GFN1-xTB (tight binding) gives Mo4SSe7 in P3m1 (-1.5% biaxial strain in the (0001) plane, other dimensions held) (remark: doubtful: it relaxed to a cell whose proportions differ from the given one's by over 8%) a hole mass (harmonic mean over directions) of 1.457 m_e, an energy relative to the unstrained cell of 4.552 meV/atom and a mean in-plane stress, positive in tension of -2.517 GPa.
DFT (PBEsol) predicts that GeIn2O7Si in Cm ((001) biaxial strain, ε = +1.2%) (remark: doubtful) has a hole mass (harmonic mean over directions) of 1.587 m_e.
DFT (PBE) predicts that Cd3S4Se2Zn3 in P3m1 ((0001) biaxial strain, ε = -2%) has a hole mass (harmonic mean over directions) of 0.394 m_e, an energy relative to the unstrained cell of 6.807 meV/atom and a mean in-plane stress, positive in tension of -2.112 GPa.
DFT (PBEsol) gives Ge3Si7 in Imm2 ((001) biaxial strain, ε = +0.8%) (remark: doubtful: the gap is so narrow that the bands may be inverted) a hole mass (harmonic mean over directions) of 0.185 m_e.
LAK gives ZrSi3O8 in P3 (at 1.5 GPa) a hole mass (harmonic mean over directions) of 2.470 m_e.
DFT (r2SCAN) gives a 2D sheet of GaInS2 (biaxially strained in plane by -0.5%) (remark: doubtful) a hole mass (harmonic mean over directions) of 3.480 m_e.
DFT (PBEsol) gives Ba2ZrTiO6 in P4/mmm (+3% biaxial strain in the (100) plane) (remark: doubtful) a hole mass (harmonic mean over directions) of 1.312 m_e.
DFT (PBE) gives O4SiSn in Cmmm (at a pressure of 6 GPa) a hole mass (harmonic mean over directions) of 1.372 m_e.
DFT (PBEsol) gives SiSn in R3m a hole mass (harmonic mean over directions) of 0.095 m_e.
DFT (PBEsol) predicts that AsNY2 in P3m1 has a hole mass (harmonic mean over directions) of 1.326 m_e.
SCAN predicts that a 2D sheet of Bi2GeTe4 has a hole mass (harmonic mean over directions) of 0.452 m_e.
DFT (PBEsol) predicts that GaInO3 in R-3c (remark: doubtful) has a hole mass (harmonic mean over directions) of 1.199 m_e.
DFT (PBEsol) gives Al4AsSb3 in P-43m a hole mass (harmonic mean over directions) of 0.176 m_e, a shear modulus (Hill average) of 31.01 GPa, a Young's modulus (Hill average) of 78.84 GPa, an elastic constant C11 of 86.09 GPa and an elastic constant C12 of 43.06 GPa.
DFT (PBE) gives Al2O6PbTi in I-42m (remark: doubtful) a hole mass (harmonic mean over directions) of 0.789 m_e.
RPBE gives La4Y2O9 in C2/m (-0.75% biaxial strain in the (100) plane) a hole mass (harmonic mean over directions) of 1.803 m_e.
mBJ gives Al2As3Ga4P3 in Cm a hole mass (harmonic mean over directions) of 0.298 m_e.